Calculated properties

| Compound | System | Theory | Remark | Photon energy at which the O K-edge absorption cross section first reaches 0.25 Mb [eV] | Normalized first moment of the O K-edge XAS spectrum over 528–548 eV [eV] | O K-edge XANES peak energy (peak 1 of 4) [eV] | Position of the 2nd of 4 oxygen K-edge absorption peaks [eV] | Energy of the 3rd of 4 peaks in the O K-edge XAS spectrum [eV] | O K-edge XAS peak position (4th of 4 peaks) [eV] |
|---|---|---|---|---|---|---|---|---|---|
| reduced-density amorphous InGaZnO₄ (ρ = 5.24 g cm⁻³) | O atom (neighbours Ga at 1.84 Å (which has 4 O), Ga at 1.96 Å (5 O), In at 2.11 Å (5 O); 2.43 Å from the defect) at an O vacancy (charge +2; the missing O was bonded to 1 In, 1 Ga and 1 Zn; nearest metals In at 2.5 Å, Zn at 2.7 Å, Ga at 2.8 Å, Zn at 3.0 Å and In at 3.1 Å), broadening of 1 eV, energy axis shifted so the ZnO peak matches experiment | LAK with a full core hole on r²SCAN geometries | such values missed their lab check; a learned potential made the glass | 532.06 | 538.59 | 534.9 | 538.7 | 542.3 | 545.4 |